DFT results

| crystal | symmetry | system | method | hole effective mass mh* harmonically averaged over directions [m_0] |
|---|---|---|---|---|
| C4MnNS5 | C2/c | at 1 GPa | rVV10 | 1.407 |
| Hf4N2O5 | I4cm | - | DFT (r2SCAN) | 1.746 |